Calculated properties

LAK on r2SCAN geometries predicts that a Zn atom (bonded to 4 O; 2.33 Å from the defect) at interstitial H (charge +1; as a hydroxyl; nearest metals Zn at 2.3 Å, Zn at 2.4 Å, Zn at 2.4 Å, Zn at 2.6 Å and Ga at 3.6 Å) in amorphous ternary oxide containing gallium and zinc in a mole ratio of 1 to 1 (remark: such values missed their lab check; a learned potential made the glass) has a quadrupole coupling C_Q of ⁶⁷Zn of 26.8 MHz.
r2SCAN gives dissolved Ta in TiB2 [P6/mmm] (rich limits set by the pure elements or spontaneous vacancies, ignoring other compounds) (remark: this method missed its lab check; may not be converged with the cell's size; this route is in doubt) an equilibrium activation energy of diffusion by Ti vacancies, from its most stable site (Ti-rich) of 12.57 eV and an equilibrium activation energy of diffusion by Ti vacancies, from its most stable site (B-rich) of 9.21 eV.
LAK on r2SCAN geometries gives a Zn atom (bonded to 4 O; to 5 O without the defect; 2.21 Å from the defect) at an O vacancy (charge +2; the missing O was bonded to 3 In and 1 Zn; nearest metals In at 2.0 Å, Zn at 2.2 Å, In at 2.4 Å, In at 2.5 Å and In at 3.5 Å) in amorphous ternary oxide containing indium and zinc in a mole ratio of 1 to 1 (remark: such values missed their lab check; a learned potential made the glass) a quadrupole coupling C_Q of ⁶⁷Zn of 21.3 MHz.
r2SCAN+rVV10 predicts that the band of the antisymmetric Si-C stretch of CH3 bonded to Si (mixed with the rock of CH3 bonded to Si; 2 modes per cell) at the reacting site after the step SiMe3(NMe2) → SiMe3* + NMe2* on p(2×2) asymmetric-dimer phase of bare Si(100) (1.2 nm² cell) (remark: not checked against measurements; the product may have lower forms) has an infrared intensity (per cell, field normal to the surface) of 0.3 km/mol.
ωB97M-V with measured sublimation enthalpies gives the reaction MoCp2Cl2(g) + 10/9 O3(g) → Mo(s) + 4/3 CpH(g) + 10/3 CO(g) + 2 HCl(g) (remark: this method missed its lab check) a reaction enthalpy at 298 K of -6.18 eV.
r2SCAN+rVV10 gives 2H-MoTe2 (P63/mmc) with Si on 2.08% of the Te sites (5.4×10²⁰ cm⁻³) (bulk layered crystal, periodic array of neutral dopants, at the undoped r2SCAN+rVV10 lattice) (remark: not checked against measurements) a mean linear lattice strain if the cell were freed of 0.000 %, a lattice strain along c if the cell were freed of -0.100 %, a lattice strain perpendicular to c if the cell were freed of 0.050 %, a linear lattice strain per dopant density of 0.00 Å³ and a calculated change in the band gap from the dopants' lattice strain alone of -0.007 eV.
r2SCAN predicts that Pt migration by the vacancy mechanism in V2N [P-31m] (on V's site, paired with a vacancy of V) (remark: not checked against measurements) has a solute-vacancy binding energy (positive if they attract) of 0.52 eV.
HSE06 predicts that an Ag-on-Zn substitution complexed with a Zn monovacancy in OZn (charge -2, spin 1/2, about Cs symmetry, nucleus: O with 3 Zn at 1.89 Å, 3.33 Å from the atom with the most spin, mean of 2 alike) has a principal ¹⁷O hyperfine value (smallest in size) of -2.39 MHz, a principal ¹⁷O hyperfine value (middle in size) of -2.46 MHz, a principal ¹⁷O hyperfine value (largest in size) of -7.20 MHz and a core-polarization part of the isotropic ¹⁷O hyperfine coupling of 1.16 MHz.
PBEsol on rescaled r2SCAN geometries predicts that a free-standing [111] nanowire (d = 0.61 nm) of cubic HfN [Fm-3m] (20 atoms per repeat, as Hf10N10, 300 K, current along the wire) (remark: not checked against measurements; partly reconstructed from the ideal cut; another spin state competes) has a ballistic conductance (Fermi level shifted by -0.2 eV) of 0.494 G₀, a ballistic conductance (Fermi level shifted by -0.1 eV) of 0.227 G₀, a ballistic conductance (Fermi level shifted by +0.1 eV) of 0.362 G₀ and a ballistic conductance (Fermi level shifted by +0.2 eV) of 0.779 G₀.
optB88-vdW//rev-vdW-DF2 predicts that the reaction Ta(NH2)Cp(CO)2* → TaCp(NH)(CO)2* + H* on N-terminated ε-TaN(10-11) (remark: the same calculation in rev-vdW-DF2 missed its lab check) has an activation barrier from the adsorbed reactant of 0.45 eV.
r2SCAN+rVV10//rev-vdW-DF2 predicts that the reaction CH3C(CH2)CH3* → CH3C(CH2)CH2* + H* on Al/Ru-terminated RuAl(110) (remark: not checked against measurements; the slab's lower magnetic state isn't used) has a reaction energy (each species adsorbed separately) of -0.61 eV.
r2SCAN + T-matrix and Boltzmann transport predicts that interstitial C in bixbyite In2O3 [Ia-3] (charge +4, no free-carrier scattering, 1e20 defects/cm³) (remark: this method missed its lab check on dopants that give free carriers; the defect's scattering is probably a little low) has a mean phonon-defect scattering rate (0.5 THz) of 0.32 ns⁻¹, a mean phonon-defect scattering rate (1 THz) of 6.0 ns⁻¹, a mean phonon-defect scattering rate (1.5 THz) of 41 ns⁻¹, a mean phonon-defect scattering rate (2 THz) of 140 ns⁻¹, a mean phonon-defect scattering rate (3 THz) of 170 ns⁻¹ and a mean phonon-defect scattering rate (4 THz) of 150 ns⁻¹.
r2SCAN+rVV10 predicts that one N2 molecule in a-WO3 (remark: not checked against measurements; a learned potential made the glass; its cells are open ones, with large voids; in some cells counted from a lower form of the glass) has a solution energy at the lowest site (from the free gas, negative if bound, median over 3 cells) of -0.33 eV and a solution energy at the lowest site with zero-point energy (from the free gas, negative if bound, median over 3 cells) of -0.30 eV.
r2SCAN on HSE06 geometries gives a N-on-O substitution complexed with a Si-on-Hf substitution in polar orthorhombic HfO2 [Pca21] (charge 0, spin 1/2, on the O site with 3 Hf at a mean 2.10 Å, about C1 symmetry, nucleus: N with 1 Si at 1.83 Å and 2 Hf at 2.24 to 2.29 Å, part of the defect and with the most spin) (remark: this charge is never the stable one; the electron may be partly the host's own; in a test radical the isotropic part was over 25% off the all-electron value) an isotropic ¹⁴N hyperfine coupling a of 51.3 MHz and an axial ¹⁴N hyperfine coupling b (A∥ = a + 2b) of 38.7 MHz.
r2SCAN+rVV10 predicts that Pca2₁ HfO2 with Sc on 3.12% and V on 3.12% of the cation sites (stress-free, one quasi-random Hf30ScVO64 cell, single domain, axis 1 the long one and 3 along the polarization as counted from fluorite) (remark: not checked against measurements) has a piezoelectric constant d33 of -1.9 pm/V, a piezoelectric constant d31 of -5.5 pm/V, a piezoelectric constant d32 of -2.1 pm/V, a piezoelectric constant d15 of -4.4 pm/V, a piezoelectric constant d24 of 6.6 pm/V and a piezoelectric constant d33,f of a clamped film (along c) of -3.98 pm/V.
PBEsol ΔSCF on r2SCAN+rVV10 geometries predicts that a C atom (bonded to 3 H and Zn; one of 2 alike) of intact adsorbed ZnMe2 on Ru(0001) slab with an ordered (2×2) overlayer of O adatoms in threefold hcp positions (¼ monolayer) (coverage 0.99 per nm²) (remark: not checked against measurements; at best metastable, as a reacted form is lower) has a core-level C 1s binding-energy shift (relative to C bonded to 3 H and Zn in gaseous ZnMe2, after adding the adsorbate-free surface's work function) of -1.55 eV.
PBEsol on HSE06 geometries predicts that a B-on-Si substitution complexed with a Cl-on-C substitution in 4H-CSi (4H polytype, charge +1, spin 1/2, on the hexagonal site of C and the quasi-cubic site of Si, about C1 symmetry, nucleus: Cl with 3 Si at 2.20 to 2.48 Å and 1 B at 2.36 Å, part of the defect, 2.48 Å from the atom with the most spin) (remark: the sign means little, as η is near 1) has a quadrupole coupling eQVzz/h of ³⁵Cl of 17.9 MHz.
binary-encounter-Bethe (BEB) theory on G0W0 levels//ωB97X-D3(BJ) gives gaseous MoCl2(OMe) (name: dichloro(methoxo)molybdenum) (remark: not checked against measurements) a peak total electron-impact ionization cross section of 16.9 Å² and an electron energy at the peak of the ionization cross section of 73 eV.
binary-encounter-Bethe (BEB) theory on G0W0 levels//ωB97X-D3(BJ) predicts that gaseous Zr(NMe2)(OH)2 (name: (dimethylamido)dihydroxozirconium) (remark: not checked against measurements) has an electron-impact ionization rate coefficient (Maxwellian electrons, kT = 2 eV) of 1.6e-15 m³/s, an electron-impact ionization rate coefficient (Maxwellian electrons, kT = 3 eV) of 7.5e-15 m³/s, an electron-impact ionization rate coefficient (Maxwellian electrons, kT = 5 eV) of 3.4e-14 m³/s and an electron-impact ionization rate coefficient (Maxwellian electrons, kT = 10 eV) of 1.4e-13 m³/s.
r2SCAN gives Pt hopping between interstitial positions in AsGa (path: the lowest for long-range travel, charge 0) (remark: this method missed its lab check) a migration barrier at a hydrostatic volume change of -1.5% of 0.564 eV, a migration barrier at a hydrostatic volume change of +1.5% of 0.585 eV, a migration barrier at -2% biaxial strain in the (001) plane in the most favourable orientation of 0.534 eV, a migration barrier at +2% biaxial strain in the (001) plane in the most favourable orientation of 0.526 eV, a migration barrier at -1% strain under uniaxial stress along [110] in the most favourable orientation of 0.546 eV and a migration barrier at +1% strain under uniaxial stress along [110] in the most favourable orientation of 0.565 eV.
r2SCAN gives the orthorhombic Si2Ti(011) surface [Cmcm] (C49 structure, axes a < c < b, 15.5 Å slab, relaxed in the 1×1 cell, a corrugated cut whose sides interlock by 0.40 Å, with Si outermost on both sides, for the Si atom 1.08 Å below the outermost atom) an outward displacement from the bulk site of -0.02 Å, a lateral displacement from the bulk site of 0.02 Å, a Bader charge of -0.47 e and a shortest Si-Si distance of 2.452 Å.
r2SCAN gives cubic TeZn [F-43m] (in tension along [100], other stresses relaxed) (remark: past the first instability in r2SCAN) a true tensile stress (at 30% tensile strain) of 14.8 GPa, a true tensile stress (at 32.5% tensile strain) of 15.6 GPa, a true tensile stress (at 35% tensile strain) of 16.2 GPa, a true tensile stress (at 37.5% tensile strain) of 16.7 GPa, a true tensile stress (at 40% tensile strain) of 17.0 GPa and a true tensile stress (at 42.5% tensile strain) of 17.1 GPa.
r2SCAN on HSE06 geometries gives a Mn-on-Hf substitution in HfO4Zr [Pc] (polar orthorhombic phase, Hf and Zr in alternate (001) planes, charge -1, spin 2, about C1 symmetry, nucleus: Zr with 7 O at 2.04 to 2.25 Å, 3.37 Å from the atom with the most spin) (remark: hardly checked against measurements for such a metal; the isotropic part is numerically unsure by about 3 MHz; the isotropic part lacks core polarization; in a test radical the isotropic part was over 25% off the all-electron value) an isotropic ⁹¹Zr hyperfine coupling a of -1.61 MHz.
LAK ΔSCF on r2SCAN geometries predicts that a Ga atom (neighbours O at 1.82, 1.86 and 1.87 Å; H at 1.55 Å; nearest metal Ga at 3.03 Å; 1.55 Å from the defect) at an O vacancy holding two H (charge 0; as two H on metals; the missing O was bonded to 2 In and 2 Ga; nearest metals Ga at 1.8 Å, In at 2.3 Å, Ga at 2.5 Å, In at 2.6 Å and Ga at 3.5 Å) in amorphous ternary oxide containing indium and gallium in a mole ratio of 3 to 1 (remark: not checked against measurements; a learned potential made the glass) has a core-level Ga 2p binding-energy shift (relative to its element's mean in the defect-free film) of -0.13 eV.
r2SCAN predicts that a missing Si atom close to the Si3N4/Si(111) heterointerface (1.7 Å into the Si from interface 1, at a site bonded to 4 Si, Fermi level at the VBM of Si, against Si) (remark: one site in one model; not checked against measurements) has a formation energy (charge -1) of 3.88 eV and a formation energy (charge -2) of 4.83 eV.
detailed balance with unit sticking on r2SCAN+rVV10//rev-vdW-DF2 gives tmeda adsorbed on Co/Si-terminated CoSi2(110) (tmeda: tetramethylethylenediamine) (remark: the same calculation in rev-vdW-DF2 missed its lab check on binding energies) a log10 of the desorption rate constant in s⁻¹ (200 °C) of 2.5, a log10 of the desorption rate constant in s⁻¹ (300 °C) of 5.4 and a log10 of the desorption rate constant in s⁻¹ (400 °C) of 7.4.
BEEF-vdW on rescaled rev-vdW-DF2 geometries gives substitutional Nb at a lattice site 4.0 Å below the ferromagnetic Co(0001) surface (remark: the same calculation in rev-vdW-DF2 missed its lab check on pure metals) a substitution energy (Nb taken from solid Nb, Co returned to ferromagnetic solid Co) of 0.32 eV.
r2SCAN predicts that an O atom (of a hydroxyl; neighbours Zn at 2.05 Å (which has 5 O), In at 2.17 Å (6 O), Zn at 2.38 Å (5 O); H at 0.966 Å; 0.97 Å from the defect) at interstitial H (charge -1; as a hydroxyl; nearest metals Zn at 2.5 Å, In at 2.8 Å, Zn at 2.9 Å, Zn at 3.1 Å and In at 3.1 Å) in amorphous In-Zn oxide (In:Zn = 1:2) (remark: not checked against measurements; a learned potential made the glass; it may ionize in a larger cell; metals trap two of the electrons, and in HSE06 such forms are almost never as stable as charge +1; without the cell's charged background, about 0.2 eV higher per unit of positive charge; with the core hole its sign may differ) has an initial-state O 1s binding-energy shift (relative to its element's mean in the defect-free film) of 0.35 eV and an initial-state O 1s binding-energy shift (relative to the same atom without the defect) of 0.81 eV.
ωB97M-V//ωB97X-D3(BJ) gives the gas-phase dissociative electron attachment e⁻ + Co(vtms)(CO)2(NO) → Co(CO)2(NO)⁻ + SiMe3(vinyl) (vtms: vinyltrimethylsilane) (remark: not checked against measurements; spin-contaminated) a thermochemical threshold energy at 0 K of -0.51 eV.
r2SCAN gives an In atom (neighbours O at 2.12, 2.13, 2.14, 2.22, 2.26 and 2.27 Å; nearest metal Zn at 2.98 Å; 3.53 Å from the defect) at an O vacancy (charge +2; the missing O was bonded to 2 Ga; nearest metals Ga at 1.6 Å, Ga at 2.7 Å, Zn at 2.8 Å, Ga at 3.1 Å and In at 3.5 Å) in a-In–Ga–Zn–O with cation ratio In:Ga:Zn = 1:3:2 (remark: such values missed their lab check, which had only other elements; a learned potential made the glass; includes a lasting rearrangement of the glass) a quadrupole coupling C_Q of ¹¹⁵In of 143 MHz and a field-gradient asymmetry η of 0.71.
r2SCAN gives cubic AlFe [Pm-3m] (in tension along [111], other stresses relaxed) (remark: a lower, probably false magnetic state was set aside) a Young's modulus (at small strain) of 384 GPa.
transition-state theory on PBEsol predicts that a single Ag adatom on Rh(111) under 1.5% of biaxial tension (remark: not checked against measurements) has a rate per path of hopping in the easiest direction (25 °C) of 3e+10 s⁻¹ and a rate per path of hopping in the easiest direction (100 °C) of 6.4e+10 s⁻¹.